Calculated properties

compound; symmetry; functional; result
monoclinic C4H12N2O6V2; P21/c; r2SCAN+U+rVV10; "DOS effective mass m_d* of the conduction band 9.5 m₀; electron effective density of states (Nc) at 300 K 7.4e+20 cm^-3; E_CB2 − E_CB1 0.00 eV; m_h* 17 m₀; effective hole mass for density of states calculations 14 m₀; effective density of states at the valence band edge at 300 K 1.3e+21 cm^-3"
triclinic C10H16N2O9S3; P-1; r2SCAN+rVV10; "DOS effective mass m_d* of the conduction band 11 m₀; electron effective density of states (Nc) at 300 K 8.8e+20 cm^-3; E_CB2 − E_CB1 0.00 eV; effective hole mass for density of states calculations 21 m₀; effective density of states at the valence band edge at 300 K 2.5e+21 cm^-3; energy offset between the first and second valence bands 0.00 eV"
cubic NiCd6O8; Fm-3m; r2SCAN+U; "DOS effective mass m_d* of the conduction band 0.23 m₀; electron effective density of states (Nc) at 300 K 2.7e+18 cm^-3; E_CB2 − E_CB1 0.91 eV; m_h* 1.1 m₀; effective hole mass for density of states calculations 3.3 m₀; effective density of states at the valence band edge at 300 K 1.5e+20 cm^-3"
NaGeAs3; P21/m; r2SCAN+rVV10; "DOS effective mass m_d* of the conduction band 0.31 m₀; electron effective density of states (Nc) at 300 K 4.4e+18 cm^-3; E_CB2 − E_CB1 0.18 eV; m_h* 0.46 m₀; effective hole mass for density of states calculations 1.9 m₀; effective density of states at the valence band edge at 300 K 6.5e+19 cm^-3"
rock salt aluminum nitride; -; DFT (r2SCAN); "DOS effective mass m_d* of the conduction band 0.87 m₀; electron effective density of states (Nc) at 300 K 2e+19 cm^-3; E_CB2 − E_CB1 0.44 eV; m_h* 0.99 m₀; effective hole mass for density of states calculations 3.1 m₀; effective density of states at the valence band edge at 300 K 1.4e+20 cm^-3"
monoclinic PuCrMgO6; P21/c; DFT (r2SCAN); "DOS effective mass m_d* of the conduction band 7.7 m₀; electron effective density of states (Nc) at 300 K 5.4e+20 cm^-3; energy offset of the next same-spin conduction band 0.00 eV; m_h* 22 m₀; effective hole mass for density of states calculations 13 m₀; effective density of states at the valence band edge at 300 K 1.2e+21 cm^-3"
C18H12BeN2O2S2; Aea2; r2SCAN+rVV10; "DOS effective mass m_d* of the conduction band 4.6 m₀; electron effective density of states (Nc) at 300 K 2.5e+20 cm^-3; E_CB2 − E_CB1 0.00 eV; m_h* 6.8 m₀; effective hole mass for density of states calculations 6.1 m₀; effective density of states at the valence band edge at 300 K 3.8e+20 cm^-3"
monoclinic MoCaF5; C2/c; r2SCAN+U; "DOS effective mass m_d* of the conduction band 2.0 m₀; electron effective density of states (Nc) at 300 K 7.1e+19 cm^-3; energy offset of the next same-spin conduction band 0.74 eV; energy distance to the bottom of the conduction band of opposite spin 0.33 eV; m_h* 4.5 m₀; effective hole mass for density of states calculations 4.9 m₀"
MgCdSe2; Cm; r2SCAN+rVV10; "DOS effective mass m_d* of the conduction band 0.17 m₀; electron effective density of states (Nc) at 300 K 1.8e+18 cm^-3; E_CB2 − E_CB1 1.47 eV; m_h* 0.94 m₀; effective hole mass for density of states calculations 1.5 m₀; effective density of states at the valence band edge at 300 K 4.8e+19 cm^-3"
orthorhombic boron oxide; P212121; DFT (r2SCAN); "DOS effective mass m_d* of the conduction band 0.96 m₀; electron effective density of states (Nc) at 300 K 2.4e+19 cm^-3; E_CB2 − E_CB1 0.03 eV; m_h* 5.4 m₀; effective hole mass for density of states calculations 12 m₀; effective density of states at the valence band edge at 300 K 9.8e+20 cm^-3"
trigonal Bi2TeSCl2; P3m1; r2SCAN+rVV10; "DOS effective mass m_d* of the conduction band 1.0 m₀; electron effective density of states (Nc) at 300 K 2.6e+19 cm^-3; E_CB2 − E_CB1 1.06 eV; m_h* 2.5 m₀; effective hole mass for density of states calculations 5.5 m₀; effective density of states at the valence band edge at 300 K 3.2e+20 cm^-3"
anticotunnite lithium sulfide; -; DFT (r2SCAN); "DOS effective mass m_d* of the conduction band 1.8 m₀; electron effective density of states (Nc) at 300 K 5.9e+19 cm^-3; E_CB2 − E_CB1 0.70 eV; m_h* 0.98 m₀; effective hole mass for density of states calculations 1.8 m₀; effective density of states at the valence band edge at 300 K 5.9e+19 cm^-3"